Computed values

| formula | space group | functional | remark | result |
|---|---|---|---|---|
| C14H14ClNO5 | P21 | r2SCAN+rVV10 | - | energy separation ΔE to the next valence band 0.53 eV |
| Y8C3OS4 | R-3m | r²SCAN | - | single-crystal elastic constant C11 215 GPa; single-crystal elastic constant C12 60.9 GPa; single-crystal elastic constant C13 64.4 GPa; single-crystal elastic constant C33 209 GPa; single-crystal elastic constant C44 90.0 GPa; single-crystal elastic constant C14 -14.5 GPa |
| Bi2Pd2Eu | P4/nmm | r2SCAN+rVV10 | - | per-atom electron population of the occupied Eu(5d) states 1.5; per-atom electron population of the occupied Eu(4f) states 6.9; centre of gravity of the occupied Eu 4f states with respect to the Fermi energy -0.34 eV; per-atom electron population of the occupied Pd(4d) states 9.4; centre of gravity of the occupied Pd 4d states with respect to the Fermi energy -3.10 eV; per-atom electron population of the occupied Bi(6s) states 1.7 |
| inverse weberite MnGaF5·2H2O | - | r2SCAN+U | - | largest sphere-integrated spin magnetic moment 4.29 Bohr magnetons; mean spin splitting ⟨ΔE_s⟩ of the filled bands (topmost 1 eV) 0.009 eV; average spin splitting within 1 eV above the conduction band minimum 0.009 eV; stabilization energy of the best altermagnetic state over the best competing magnetic state 0.2 meV per magnetic atom |
| ZnNi2Y | P63/mmc | r²SCAN | - | ε″ (interband, 0.5 eV) 107; ε″ (interband, 0.75 eV) 48; ε″ (interband, 1 eV) 24; ε″ (interband, 1.25 eV) 19; ε″ (interband, 1.5 eV) 18; ε″ (interband, 2 eV) 18 |
| WTa5 | P4/mmm | r²SCAN | - | plasma energy 7.23 eV; Fermi velocity v_F (rms) 5.89 ×10⁵ m/s; ρ_0 × λ 5.82 ×10⁻¹⁶ Ω m²; minimum plasma energy ħω_p 5.58 eV; max. plasma freq. 7.93 eV; product of resistivity and electron mean free path along the most favourable axis 4.77 ×10⁻¹⁶ Ω m² |
| MnIr3Al2 | P4/mmm | r²SCAN | - | magnetic moment 0.00 μB/atom |
| Re2NiO8 | C2/m | r2SCAN+U+rVV10 | - | local magnetic moment on Ni 1.72 Bohr magnetons |
| Pu3ScK4O12 | I4/m | r2SCAN+U | - | V_zz(K) 0.42 ×10²¹ V/m²; η_Q(K) 0.53; unsigned quadrupole coupling constant (QCC) of K 0.615 MHz; highest K NQR frequency 0.322 MHz; V_zz(Sc) -2.90 ×10²¹ V/m²; η_Q(Sc) 0.20 |
| Zn17MgSc | R3m | r²SCAN | - | Re(ε) at 633 nm -4.0; optical dielectric constant (imaginary part, 633 nm) 37 |
| Sr2Ba7 | P-31m | r²SCAN | - | density 3.17 g cm⁻³ |
| GaZn5La6 | Cmmm | r²SCAN | metallic, and in good metals electrons carry most of the heat | B/G 1.87; longitudinal sound velocity v_L 3.64 km s⁻¹; shear wave velocity 2.03 km s⁻¹; average sound velocity 2.26 km s⁻¹; T_D 226 K; κ_min 0.48 W/m-K |